With HSE06 ΔSCF on r2SCAN+rVV10 geometries, we obtain for a C atom (in C7H20NSi, which has no bond to the surface; bonded to 3 H and C; one of 2 alike) of reacted SiMe3(NEt2) (turned into C7H20NSi (with H from the slab, with no bond to the surface)) on amorphous SiO2 with 4.1 OH per nm² (coverage 0.69 per nm²) (remark: its lab check passed, but had no case like this; one small patch, and a learned potential made the glass; the surface is metastable, as it has a lower form; other products may be lower) a core-level C 1s binding energy (from the vacuum level of the adsorbate-free surface, calibrated to one measured line) of 291.07 eV.

Calculations on a C atom (bonded to 2 H and 2 C; 3.4 Å above the adsorbate-free surface's top heavy atom) of intact adsorbed HexSH on uncovered (0001) face of ruthenium (coverage 0.99 per nm²) with r2SCAN ΔSCF on r2SCAN+rVV10 geometries (remark: its lab check passed, but had no case like this; at best metastable, as a reacted form is lower) yield a core-level C 1s binding energy (from the Fermi level, calibrated to one measured line) of 284.78 eV.

With PBEsol ΔSCF on r2SCAN+rVV10 geometries, we obtain for a C atom (in C8H10O2Ru; bonded to 3 C and Ru; one of 2 alike) of the adsorbed product of the step Ru(dmbd)(CO)3 → Ru(dmbd)(CO)2* + CO* (dmbd = 2,3-dimethylbutadiene) on uncovered (110) face of molybdenum (coverage 0.89 per nm²) (remark: its lab check passed, but had no case like this; the product may have lower forms; a charge-transfer final state, so the main line may lie higher) a core-level C 1s binding energy (from the Fermi level, calibrated to one measured line) of 284.78 eV.